First-principles data

Q: What does ωB97X-D3(BJ) give for the ZrCl₄···(CH₃)₃CNH₂ reactant complex on the gas-phase protonolysis pathway to Zr((CH₃)₃CNH)Cl₃ + HCl (spin multiplicity 1)?
A: The ΔS with respect to the free reactants at 298 K and 1 bar is -161.4 J/(mol K) and the Σq_Hirshfeld (atoms of reactant 1) is -0.23 e.

Q: What does DFT-r2SCAN give for a Zn atom (bonded to 4 O; 3.65 Å from the defect) at an O vacancy (charge 0; the missing O was bonded to 2 Ga and 2 Zn; nearest metals Ga at 1.5 Å, Zn at 1.5 Å, Ga at 1.9 Å, Zn at 2.9 Å and Ga at 3.5 Å) in amorphous Ga-Zn oxide (Ga:Zn = 1:2) (remark: such values missed their lab check; a learned potential made the glass)?
A: The ⁶⁷Zn C_Q is -24.5 MHz and the electric-field-gradient (EFG) asymmetry η is 0.82.

Q: What does RPBE//rev-vdW-DF2 give for Cl-precovered Mo(110) (8.9 Cl per nm²) with adsorbed CH₃ (simulation cell of 1.12 nm² in the surface plane) (remark: the same calculation in rev-vdW-DF2 missed its lab check on clean surfaces; the layer rearranges into a higher form than its reference, and a lower one may exist)?
A: The energy of adsorption (negative = exothermic) is -0.15 eV and the shift in adsorption energy vs. the clean surface (positive if weaker) is 1.89 eV.

Q: What does HSE06-D3(BJ)//r2SCAN+rVV10 with a ωB97M-V cluster correction give for the reaction O-SnMe3* + H2O → O-SnMe2(OH)* + CH4 (co-reactant's ligand exchange; following O-H* + SnMe4 → O-SnMe3* + CH4; the grafted Sn is bonded to one O of the surface) on (101) face of α-cristobalite (SiO₂) bearing 4.9 single silanols (≡Si–OH) per square nanometre (periodic cell with a 1.63 nm² cross section) (remark: not checked against measurements)?
A: The reactant adsorption energy (negative if bound) is -0.73 eV, the ΔE from infinitely separated reactants to infinitely separated products is -0.84 eV, the energy of the adsorbed products relative to the separated reactants, prior to desorption is -0.95 eV and the gaseous product desorption energy is 0.11 eV.

Task: estimate the CCSD(T)//ωB97X-D3(BJ) result for the gas-phase dissociative ionization e⁻ + HfCl4(NCMe) → HfCl4⁺ + MeCN + 2 e⁻ (NCMe: acetonitrile) (remark: not checked against measurements).
Answer: thermochemical threshold Eth(0 K) 12.25 eV

Q: What does DD-PBE0 give for interstitial molecular N₂ in amorphous indium zinc oxide (In:Zn = 1:1) (remark: a learned potential made the glass; not checked against measurements; a lower hop is often missed; one hop doesn't show how mobile it is)?
A: The standard deviation σ over sites neighbouring voids of the smallest energy barrier for N₂ to reach another site in one jump in the 0 charge state is 0.79 eV.

Task: estimate the rev-vdW-DF2 result for the reaction AlH(CH3)2I* + Cu* → AlH(CH3)I* + Cu(CH3)* on Al/Cu-terminated η2-CuAl(001) (axes b < c < a) (remark: this method missed its lab check).
Answer: Ea relative to separately adsorbed reactants 0.64 eV

Task: estimate the harmonic transition-state theory on RPBE//rev-vdW-DF2 result for the reaction SiF* + H* → HF* + Si* on Co/Si-terminated CoSi₂(110).
Answer: common logarithm of the rate constant of the forward reaction in s⁻¹ per site, at 200 °C and unit coverages -10.6, common logarithm of the rate constant of the forward reaction in s⁻¹ per site, at 300 °C and unit coverages -6.4, common logarithm of the rate constant of the forward reaction in s⁻¹ per site, at 400 °C and unit coverages -3.5 and log10 of the backward rate constant in site⁻¹ s⁻¹ at 300 °C and unit coverages 6.9